Calculated properties

Task: estimate the r2SCAN result for O6PtTaZn (#102).
Answer: Zn-site Vzz 1.95 ×10²¹ V/m², asymmetry parameter of the electric field gradient at Zn 0.79, absolute value of eQV_zz/h at the zinc nucleus 5.75 MHz, highest Zn NQR frequency 1.58 MHz, Ta-site Vzz 10.8 ×10²¹ V/m² and asymmetry parameter of the electric field gradient at Ta 0.42

Q: What does r2SCAN give for Y247 (Y-247)?
A: The Y-site Vzz is -1.82 ×10²¹ V/m² and the asymmetry parameter of the electric field gradient at Y is 0.30.

Q: What does r2SCAN give for CrCuKSe3 (#11)?
A: The K-site Vzz is -1.25 ×10²¹ V/m², the asymmetry parameter of the electric field gradient at K is 0.55, the absolute value of eQV_zz/h at the potassium nucleus is 1.83 MHz, the highest K NQR frequency is 0.959 MHz, the Cu-site Vzz is 3.65 ×10²¹ V/m² and the asymmetry parameter of the electric field gradient at Cu is 0.74.

Task: estimate the r2SCAN result for Rh3Sc2Si (#166).
Answer: Si-site Vzz -3.92 ×10²¹ V/m² and asymmetry parameter of the electric field gradient at Si 0.00

Task: estimate the r2SCAN result for Ba2CoN2 (I4/mmm).
Answer: Ba-site Vzz 12.1 ×10²¹ V/m², asymmetry parameter of the electric field gradient at Ba 0.04, absolute value of eQV_zz/h at the barium nucleus 69.3 MHz, highest Ba NQR frequency 34.6 MHz, Co-site Vzz -25.9 ×10²¹ V/m² and asymmetry parameter of the electric field gradient at Co 0.01

Q: What does r2SCAN give for Ac2O3 (actinium(III) oxide) (#164)?
A: The Ac-site Vzz is 25.7 ×10²¹ V/m² and the asymmetry parameter of the electric field gradient at Ac is 0.00.

Task: estimate the r2SCAN result for LaCu2ScO2Se2 (P4mm).
Answer: La-site Vzz 0.96 ×10²¹ V/m², asymmetry parameter of the electric field gradient at La 0.00, absolute value of eQV_zz/h at the lanthanum nucleus 4.78 MHz, highest La NQR frequency 1.02 MHz, Cu-site Vzz 1.82 ×10²¹ V/m² and asymmetry parameter of the electric field gradient at Cu 0.68

Q: What does r2SCAN+rVV10 give for Br2O3Rb8 (#186)?
A: The O-site Vzz is 1.16 ×10²¹ V/m², the asymmetry parameter of the electric field gradient at O is 0.87, the absolute value of eQV_zz/h at the oxygen nucleus is 0.717 MHz and the highest O NQR frequency is 0.194 MHz.